Formula	Symmetry	System	experiment	Method	Maximum site-projected spin moment [μB]
Sr₃Mn₂O₈	R3̄m	-	-	HSE06	1.786
cubic SRO	-	at 5 GPa	SrRuO3 (perovskite, Pnma) at ambient pressure: ordered moment 1.4 μB (for Ru, neutron diffraction)	HSEsol	1.232